| compound | space group | case | functional | remark | result |
|---|---|---|---|---|---|
| Al(N(CH3)2)2* + TiCl4* → Al(N(CH3)2)2Cl* + TiCl3* on the Al-terminated Al3Ti(110) surface | - | - | optB88-vdW//rev-vdW-DF2 | this method puts whole depositions too far uphill | surface reaction energy ΔE, each adsorbate in its own cell 0.04 eV |
| bare TaC(100) | - | etch step Cl2(g) → 2 Cl (each on 1 Ta) (Cl2 breaking its Cl-Cl bond), 1.29 nm² cell | rev-vdW-DF2//r2SCAN+rVV10 | not checked against measurements | E(product) − E(separated reactants) -4.81 eV |
| amorphous HfO2 with 6.7×10¹⁴ OH/cm² | - | reaction O-H* + HfCl4 → O-HfCl3* + HCl at a full inhibitor layer of bis(dimethylamino)dimethylsilane (bound by SiMe2(NMe2)2 + H* → SiC4H12N* + C2H7N; 1.7 per nm²), less one molecule per cell,, 1.19 nm² cell | rev-vdW-DF2//r2SCAN+rVV10 | not checked against measurements; one patch of a glass that a learned potential made | energy of the separated products relative to the separated reactants -1.01 eV |
| alpha-Al2O3 | R-3c | P on Al's site, net spin 1 μB at charge -1 and 0 μB at charge -2 | r²SCAN | such barriers missed their lab check, and real ones can be far lower | classical e⁻ capture barrier (CCD curve crossing, q_initial = -1) 0.00 eV; nonradiative electron capture barrier in the Marcus approximation, charge state -1 before capture 0.00 eV; Marcus barrier for valence-band hole capture by the -2 charge state 1.99 eV |